Calculated properties

At the DFT-LDA level, CaPt5 [P6/mmm] shows a D(E) averaged from about 0.2 eV below to about 0.2 eV above E_F of 0.555 states/eV per atom.
According to DFT (PBEsol), Cs2TeBrF6 [Fm-3m] (on the lattice of Cs2SeBrF6) has a D(E) averaged from about 0.2 eV below to about 0.2 eV above E_F of 0.360 states/eV per atom.
According to LAK, fluorite-type terbium dihydride (-2.25% biaxial strain in the (111) plane) (remark: not the ground state; doubtful: the cells may differ in a second way, such as a distortion that only some of them made, so their differences needn't come from the stated change) has a D(E) averaged from about 0.2 eV below to about 0.2 eV above E_F of 0.229 states/eV per atom.
At the r2SCAN meta-GGA level, a nanosheet of Re2SSe3 (on the lattice of W2SSe3) shows a D(E) averaged from about 0.2 eV below to about 0.2 eV above E_F of 0.323 states/eV per atom.